Simulation summary

We ran DFT-HSE06 on Ca3Cd4 [Immm, No. 71] and found that its bulk modulus is 31 GPa.
We ran r2SCAN+rVV10 on PdFe4Ni2 [P-1] and found that its net magnetic moment is 1.9 μB/atom.
When the (001) surface plane of Co2Ag2Cu [C2/m, No. 12] (slab thickness = 16.6 Å) is calculated with HSE12s, the calculated band gap is 0.0 eV.
We ran DFT-PBEsol on the (010) surface plane of Ba2PdPH [P21/m, No. 11] (slab thickness = 8.8 Å) and found that its surface energy is 0.6 J/m2.
When a W_Ni^0 center in WCo2Ni [P4/mmm, No. 123] (supercell size: 32 atoms) is calculated with optB88-vdW, the density of states within about 0.4 eV of the Fermi level is 0.829 states/eV per atom.
When BaPt3 [R-3m, No. 166] is calculated with DFT-HSE06, the calculated band gap is 0.0 eV.
We ran MACE-MPA-0 (machine-learned potential) on the (100) surface plane of BaPt2Al2 [P4/nmm, No. 129] (slab thickness = 8.9 Å) and found that its surface energy is 0.8 J/m2.
When Ta3WMo [C2/m, No. 12] is calculated with EAM (force field), the volume is 17 Å³/atom.
We ran SOGGA on a (100) film of NiS2 (about 9 Å thick, with Te for the outermost S) and found that its calculated band gap is 0.0 eV.
We ran DFT-r2SCAN on a Ni_Co center (site 1 of 2) in Co3C2Se2O10 [C2/m, No. 12] (1/6 substitution) and found that its lattice constant a is 9.165 Å, its lattice constant b is 6.466 Å, its lattice constant c is 7.737 Å, its mean distance from the doped site to its 6 nearest neighbours is 2.083 Å and its change in volume per atom is -0.539 %.
When ZrNiPt7 [Fmm2, No. 42] is calculated with N12, the density of states within about 0.4 eV of the Fermi level is 0.953 states/eV per atom, the spin polarisation near the Fermi level is -7.67 % and the largest spin moment on one atom is 0.269 μB.
When W substituting for Zr in ZrRuRhGa [F-43m] (1 in 8) is calculated with HSE12, the density of states within about 0.4 eV of the Fermi level is 0.271 states/eV per atom.
When ordered NaSn0.5Ge0.5F2Br [Pm, No. 6] is calculated with DFT-PBEsol, the formation energy is -2.0 eV/atom.
We ran vdW-DF-cx on Li substituting for Sc in thortveitite (Sc2Si2O7) [C2/m] (1 in 8) and found that its net spin moment of the cell is 2 μB and its largest spin moment on one atom is 0.569 μB.
We ran PET-OMat-S (machine-learned potential) on MoRuNi [P21/m, No. 11] and found that its lowest optical phonon at the zone centre (negative if imaginary) is 136.6 cm⁻¹.
When a Nb_Mn center in G-phase MnAl12 (1/4 substitution) is calculated with r2SCAN-L, the density of states within about 0.4 eV of the Fermi level is 0.334 states/eV per atom.
When an Al_Pt center (site 3 of 3) in platinum monosulfide (PtS) [P42/m, No. 84] (1/16 substitution) is calculated with DFT-r2SCAN, the lattice constant a is 6.457 Å, the lattice constant c is 6.640 Å, the mean distance from the doped site to its 4 nearest neighbours is 2.435 Å and the change in volume per atom is 0.587 %.
When a slab model of the (100) surface of V2MnPd8 (film thickness ~13 Å, plane indexed on the ordered lattice) is calculated with DFT-HSE06, the calculated band gap is 0.0 eV.
When Mo3N2 [C2/c, No. 15] is calculated with DFT-HSE06, the density of states within about 0.4 eV of the Fermi level is 0.440 states/eV per atom.
When La2PbO5 [Pbam, No. 55] is calculated with GW (G₀W₀@PBE), the calculated band gap is 1.7 eV.
We ran PET-OMat-S (machine-learned potential) on ordered Hf0.5Zr0.5SiSe4 [I-4, No. 82] and found that its formation energy is -0.7 eV/atom.
We ran DFT-PBEsol on the (100) surface of SrAc2S2H4 [I4/mmm] (8.3 Å film) and found that its ionization energy is 3.8 eV.
We ran DFT-HSE06 on In substituting for Pd (4-fold site) in La2Pd3IrSn4 [C222] (1 in 9) and found that its density of states within about 0.4 eV of the Fermi level is 0.437 states/eV per atom.
We ran PET-OMat-S (machine-learned potential) on ordered Sr0.5Ca1.5GeS4 [C2, No. 5] and found that its formation energy is -1.4 eV/atom.
We ran DFT-r2SCAN on the (11-20) surface plane of NbAu2 [P6/mmm, No. 191] (slab thickness = 9.2 Å) and found that its surface energy is 1.9 J/m2.
When CdZn2Se2Te [P3m1, No. 156] is calculated with SCAN+rVV10, the mean electron effective mass is 0.09 m_e.
When the (111) surface of Hf2Rh6C [Fm-3m] (9.2 Å film) is calculated with DFT-r2SCAN, the mean distance to the nearest neighbour is 2.178 Å, the distance between the film's outermost nuclei is 6.792 Å and the shortest distance between two atoms is 1.979 Å.
We ran DFT-r2SCAN on the (100) surface plane of Mn2Zr2CGe2 [I4/mmm, No. 139] (slab thickness = 3.8 Å) and found that its work function is 3.7 eV.
We ran DFT-r2SCAN on the (100) surface of HfPdGa2 [Pnma] (9.8 Å film) and found that its work function is 4.3 eV.
We ran r2SCAN-L on a H_i^0 center in Zr2Ta2WC5 [C2/m, No. 12] (30 atoms per supercell, pure elements as reference) (remark: doubtful: it includes the strain energy of another functional's geometry) and found that its formation energy is 1.8 eV.
We ran DFT-r2SCAN on Te substituting for B (site 2 of 3) in YB4 [P4/mbm] (1 in 32) and found that its substitution energy is 5.5 eV.
When the (100) surface plane of sodium aluminum iodide (NaAlI4) [I-4, No. 82] (slab thickness = 14.3 Å) is calculated with DFT-PBEsol, the electron affinity is 2.7 eV.